Computed values

NiSi (No. 62), randomly distributed Mo_Ni substitutional defects, concentration 24% on the nickel sublattice, 12.0 per 100 sites overall; DFT (PBEsol) (remark: a cell changed shape, which a film might not allow); typical Mo–Mo nearest-neighbor distance: 2.69 Å; typical nearest-neighbor distance from Mo to Ni: 2.73 Å; typical nearest-neighbor distance from Mo to Si: 2.43 Å; typical Ni–Ni nearest-neighbor distance: 2.69 Å; typical nearest-neighbor distance from Ni to Si: 2.29 Å; typical Si–Si nearest-neighbor distance: 2.57 Å